- TaNb2MoCo8 [P3m1], Ir substituting for Co (site 2 of 4), 1 in 24: r²SCAN (remark: doubtful: it includes the strain energy of another functional's geometry) energy of substitution -0.52 eV
- In<sub>2</sub>Al<sub>4</sub>As<sub>3</sub>Sb<sub>3</sub> [P3m1], bismuth-for-antimony substitution (site 3 of 3), sublattice concentration 1/12: HSE (remark: doubtful: it includes the strain energy of another functional's geometry) energy of substitution 0.59 eV
- Cd<sub>2</sub>Zn<sub>4</sub>S<sub>3</sub>Se<sub>3</sub> [Pm], gold-for-zinc substitution (site 1 of 4), sublattice concentration 1/8: GGA-PBEsol energy of substitution 2.28 eV
- B8 BaO, rubidium-for-barium substitution, sublattice concentration 1/18: SevenNet-l3i5 (machine-learned potential) energy of substitution 2.78 eV
- Sr<sub>2</sub>Rh<sub>4</sub>Sn<sub>3</sub>Sb [C222], aluminum-for-tin substitution (5-fold site), sublattice concentration 1/9: GGA-PBEsol energy of substitution -0.05 eV
- HfNb<sub>2</sub>Mo [P4/mmm], vanadium-for-niobium substitution, sublattice concentration 1/16: r²SCAN energy of substitution 0.25 eV
- ZrGe<sub>2</sub>N<sub>4</sub> [R3m], aluminum-for-germanium substitution (3-fold site), sublattice concentration 1/8: TPSS (remark: doubtful: it includes the strain energy of another functional's geometry) energy of substitution -1.34 eV
- Mn<sub>2</sub>Ga<sub>3</sub> [P4/m], tin-for-gallium substitution (next to 8 Ga and 4 Mn), sublattice concentration 1/18: r²SCAN energy of substitution 1.19 eV
- orthorhombic MnAl<sub>6</sub>, molybdenum-for-manganese substitution, sublattice concentration 1/4: HSE (remark: doubtful: it includes the strain energy of another functional's geometry) energy of substitution -1.55 eV
- MgCN<sub>2</sub> [P6<sub>3</sub>/mmc], antimony-for-magnesium substitution, sublattice concentration 1/18: MACE-MPA-0 (machine-learned potential) energy of substitution 3.52 eV
- Ga<sub>7</sub>P<sub>6</sub>As [R3m], silicon-for-gallium substitution (site 6 of 7), sublattice concentration 1/21: PBEsol+D3(BJ) (remark: doubtful: it includes the strain energy of another functional's geometry) energy of substitution 1.32 eV
- ilmenite-type ZnGeO<sub>3</sub> [R-3], niobium-for-germanium substitution, sublattice concentration 1/8: rSCAN (remark: doubtful: it includes the strain energy of another functional's geometry) energy of substitution -1.11 eV